DFT results

[BLYP] cubic CrMn2Ga (space group Fm-3m), (001) biaxial strain, ε = +2.4%: near-Fermi-level density of states (DOS, window half-width ≈ 0.2 eV) = 0.996 states/eV per atom, avg. Fermi velocity vF = 2.639 10⁵ m/s, spin polarisation near the Fermi level = -37.28 %, largest local magnetic moment (spin contribution) = 3.359 μ_B
[SCAN] cubic Li4Mg3ZnAs4 (space group P-43m): mean atomic volume = 18.8 Å3/atom
[r2SCAN] LaYFe2Ge2Si4 (space group Amm2): mean atomic volume = 16.9 Å3/atom
[r2SCAN] monoclinic Cu2HgGeS2Te2 (space group C2): lattice constant a = 12.53 Å, b-axis lattice constant = 5.838 Å, unit-cell edge length c = 5.847 Å, volumetric mass density = 6.225 g/cm^3, mean NN distance = 2.405 Å, conventional-cell β = 116.1 °
[LDA] tetragonal ZrTiPt2Si2 (space group P-4m2), (001) biaxial strain, ε = -1.5%: E(ε) − E(0) = 5.938 meV atom⁻¹, avg. in-plane stress (+ = tension) = -3.528 GPa
[PBEsol] rhombohedral V2GaN (space group R-3m) (remark: without LO-TO splitting): maximum zone-center phonon frequency (no LO-TO splitting) = 667 cm⁻¹
[r2SCAN] Hf3ZrTi2Au3Cu3 (space group Cmm2): near-Fermi-level density of states (DOS, window half-width ≈ 0.4 eV) = 0.518 states/eV per atom, maximum phonon frequency at Γ (simulation cell) = 251.8 cm⁻¹, enthalpy of mixing ΔH_mix from the P4mm end members HfTiAuCu and HfZrAuCu = 9.043 meV atom⁻¹
[LDA] zinc-blende HgTe, uniaxial strain ε = +3% along [111]: E(ε) − E(0) = 5.092 meV atom⁻¹, uniaxial stress σ (positive in tension) = 1.773 GPa
[SG4] Lu2Cl3I3 (space group P-6) (remark: doubtful: it includes the strain energy of another functional's geometry): heat of formation = -1.74 eV atom⁻¹
[HSE06] tetragonal CaS3 (space group P-421m): theoretical band-gap energy = 2.64 eV
[rVV10] rhombohedral Pb3Zn2Se5 (space group R3m) (remark: without LO-TO splitting): maximum zone-center phonon frequency (no LO-TO splitting) = 225 cm⁻¹
[r2SCAN] hexagonal VWPt6 (space group P-6m2): mean atomic volume = 15.0 Å3/atom
[r²SCAN+rVV10] orthorhombic BaPb2F6 (space group Immm): heat of formation = -3.13 eV atom⁻¹
[PET-MAD-S 1.6 (machine-learned potential)] trigonal Ba2PbS3 (space group P-3m1): lowest zone-centre optic mode frequency (negative when imaginary) = 31.47 cm⁻¹
[LDA] orthorhombic Ca2FeO3 (space group Immm): near-Fermi-level density of states (DOS, window half-width ≈ 0.2 eV) = 0.494 states/eV per atom, spin polarisation near the Fermi level = -70.62 %
[MEAM (force field)] monoclinic NiAl3 (space group C2/m), uniaxial strain ε = -1% along [100] (remark: doubtful: it relaxed to a cell whose proportions differ from the given one's by over 8%): lowest zone-centre optic mode frequency (negative when imaginary) = 149.1 cm⁻¹